- corderoite (Hg3S2Cl2) [I213], arsenic substituting for sulfur, substitution level 1/8: GGA-PBE total magnetic moment per cell 1 Bohr magnetons, maximum local spin moment 0.216 Bohr magnetons
- M'-LuTaO4 [P2/c]: r²SCAN electron effective mass m* 2.03 m₀